First-principles data

* clean NiSi(010) surface (indexed in Pnma with b as the shortest axis), surface Ni atom (bonded to H and 4 Si, and to Si of the adsorbate; 0.2 Å above the adsorbate-free surface's top heavy atom; one of 2 alike) beside intact adsorbed Si2H6, adsorbate coverage of 0.89 per nm²: r2SCAN ΔSCF on r2SCAN+rVV10 geometries (remark: its lab check passed, but had no case like this; the thin slab distorts; the surface is metastable, as it has a lower form; at best metastable, as a reacted form is lower) Ni 2p3/2 CLS relative to the substrate component -0.27 eV, Ni 2p3/2 CLS in the initial-state approximation, relative to the substrate peak -0.26 eV, Ni 2p3/2 final-state shift vs. the substrate line -0.01 eV